DFT results

Task: estimate the rev-vdW-DF2 result for AlCl3* on Al/Cu-terminated η2-CuAl(001), Miller indices in the b < c < a setting.
Answer: shortest Al–Cu bond length between adsorbate and surface 2.35 angstrom, shortest aluminum-aluminum bond from adsorbate to surface 3.02 angstrom, shortest Cl–Al bond length between adsorbate and surface 2.38 angstrom and d_max(Al-Cl) within the adsorbate 2.33 angstrom

Task: estimate the rev-vdW-DF2 result for AlH(CH3) on Al/Cu-terminated θ-CuAl2(101).
Answer: shortest Al–Cu bond length between adsorbate and surface 2.39 angstrom, shortest aluminum-aluminum bond from adsorbate to surface 2.80 angstrom, shortest H–Al bond length between adsorbate and surface 1.79 angstrom, r(Al–C) within the adsorbate 1.96 angstrom, r(C–H) within the adsorbate 1.10 angstrom and r(Al–H) within the adsorbate 1.72 angstrom